DFT results

With RPBE on rescaled PBEsol geometries, we obtain for a free-standing (111) nanofilm (thickness 0.45 nm) of cubic Pt (Fm-3m, No. 225) (2-atomic-layer film with current flowing along [1-21] at 300 K) (remark: not checked against measurements) a ballistic conductance normalised to width of 11.5 G₀/nm, a Sharvin conductance per unit area of 1.93 ×10¹⁵ S/m², a Sharvin conductance per unit area relative to the bulk value of 0.946 and a σ/σ_bulk in the constant relaxation time approximation with τ = τ_bulk of 0.920.
With PBEsol + non-self-consistent spin-orbit coupling on rescaled r²SCAN geometries, we obtain for a free-standing (100) nanofilm (thickness 0.68 nm) of cubic Mo3Al (Pm-3n, No. 223) (thickness: 5 atomic layers, termination: Al/Mo on each face, T = 300 K, J ∥ more conductive in-plane <100> axis) (remark: not checked against measurements; functionals differ widely on its moments) a ballistic conductance per width G/W at -0.2 eV relative to the Fermi level of 8.55 G₀/nm, a ballistic conductance per width G/W at -0.1 eV relative to the Fermi level of 7.44 G₀/nm, a ballistic conductance per width G/W at +0.1 eV relative to the Fermi level of 7.68 G₀/nm and a ballistic conductance per width G/W at +0.2 eV relative to the Fermi level of 7.91 G₀/nm.